DFT results

[r²SCAN] amorphous In-Ga-O with In:Ga = 1:5, Ga atom (bonded to 4 O and 1 H; to 4 O without the defect; 1.76 Å from the defect) at an O vacancy holding one H (charge +1; as H on metal; the missing O was bonded to 3 Ga; nearest metals Ga at 1.8 Å, Ga at 1.9 Å, Ga at 2.2 Å, Ga at 3.6 Å and Ga at 3.8 Å) (remark: such values missed their lab check; a learned potential made the glass): ⁷¹Ga quadrupole coupling C_Q (eQV_zz/h) = -19.4 MHz, electric field gradient asymmetry parameter = 0.34
[r²SCAN] amorphous Ga-Zn-O with Ga:Zn = 2:1, Ga atom (bonded to 4 O; 2.67 Å from the defect) at interstitial H (charge +1; as a hydroxyl; nearest metals Zn at 2.4 Å, Ga at 2.4 Å, Ga at 2.5 Å, Zn at 2.6 Å and Ga at 2.7 Å) (remark: such values missed their lab check; a learned potential made the glass; the sign means little, as η is near 1): ⁷¹Ga quadrupole coupling C_Q (eQV_zz/h) = -10.8 MHz, electric field gradient asymmetry parameter = 0.91
[r²SCAN] amorphous In-Ga-O with In:Ga = 1:2, Ga atom (bonded to 5 O at 1.87 to 1.98 Å) (the higher in coupling of 2 such), undefected host, quenched structure no. 7 (remark: such values missed their lab check; a learned potential made the glass): ⁷¹Ga quadrupole coupling C_Q (eQV_zz/h) = 12.5 MHz, electric field gradient asymmetry parameter = 0.63
[HSE06 on r2SCAN geometries] amorphous Ga-Zn-O with Ga:Zn = 5:1, Ga atom (bonded to 4 O; 3.96 Å from the defect) at interstitial H (charge -1; as H on metal; nearest metals Ga at 1.5 Å, Zn at 2.0 Å, Ga at 3.0 Å, Ga at 3.3 Å and Ga at 3.3 Å) (remark: such values missed their lab check; a learned potential made the glass; usually not the lowest form at this charge; includes a lasting rearrangement of the glass): ⁷¹Ga quadrupole coupling C_Q (eQV_zz/h) = 16.7 MHz